Formula & Case & Functional & Remark & Arrhenius activation energy of the reaction from the adsorbed state (400 °C) [eV] & Log10 of the rate constant of the reaction from the adsorbed state in s⁻¹ (400 °C) & Log10 of the reverse rate constant in s⁻¹ (400 °C) & Log10 of the forward rate per site in s⁻¹, ignoring the reverse reaction (400 °C) \\
\hline
bare TiN(100) & reaction MoO2Cl2 → MoO2Cl* + Cl* at a full inhibitor layer of diethyl sulfide (bound by Et2S → C2H5S* + C2H5*; 2.2 per nm²), less one molecule per cell,, 1.78 nm² cell, gas at 10 Pa & transition-state theory on rev-vdW-DF2//r²SCAN+rVV10 & not checked against measurements; from a constrained structure, not a true saddle; with estimated vibrations & 1.27 & 3.7 & 7.2 & 3.6 \\